Calculated properties

Within DFT (PBEsol), the hexagonal Si3C(11-20) surface [P-6m2, no. 187] (6.8-Å-thick slab) is found to have a computed energy gap of 0.25 eV.
the rhombohedral CoCu(10-11) surface [R-3m, no. 166] (4.3-Å-thick slab) was studied in HSE06 hybrid DFT, where its computed energy gap equals 0.00 eV.
orthorhombic CsK2CdF5 [Immm, no. 71] was studied in DFT (PBEsol), where its computed energy gap equals 4.34 eV.
Pd5SnTeSe [Cmmm] was studied in rev-vdW-DF2, where its computed energy gap equals 0.00 eV.
Within HSE06 hybrid DFT, a (10-10)-cut slab of Hf2Mn3Fe (film thickness ~12 Å, plane indexed on the ordered lattice) is found to have a computed energy gap of 0.00 eV.
orthorhombic La3Cu [Pnma, no. 62] was studied in HISS, where its computed energy gap equals 0.00 eV.
An isolated sheet of triclinic Sb2S3 [P-1, no. 2] (1L nanosheet) was studied in HSE06+D3, where its computed energy gap equals 3.19 eV. As measured, bulk Sb2S3 (Pnma) has a band gap of 1.78 eV (298 K, direct).
orthorhombic Cs2HgTe2 [Ibam, no. 72] was studied in DFT (PBEsol), where its computed energy gap equals 1.56 eV.
Within HISS, monoclinic Mg3S2Se [Cc, no. 9] is found to have a computed energy gap of 4.58 eV.
Within HSE06@PBE, a sheet of InGaSe2 [P3m1] (2 layers) is found to have a computed energy gap of 1.75 eV.
the orthorhombic Ti2As(001) surface [Pnma, no. 62] (16.3-Å-thick slab) was studied in r²SCAN+SOC, where its computed energy gap equals 0.00 eV.
Within HSE06 hybrid DFT, the tetragonal Ti4Rh5Al(110) surface [P4/mmm, no. 123] (6.2-Å-thick slab) is found to have a computed energy gap of 0.00 eV.
Within HISS, the tetragonal ScRuPtSn(100) surface [I-4m2, no. 119] (6.4-Å-thick slab) is found to have a computed energy gap of 0.00 eV.
In4GaNAs4 [I-4] was studied in HSE03, where its computed energy gap equals 0.22 eV.
The (010) surface of In2Al3As5 [Cm] (4.1 Å film) was studied in HISS, where its computed energy gap equals 2.71 eV.
The (100) surface of CaSnO3 [Pnma] (11.4 Å film) was studied in HISS+SOC, where its computed energy gap equals 4.10 eV. In experiments on bulk CaSnO3 (orthorhombic perovskite, Pnma), the band gap is 4.4 eV.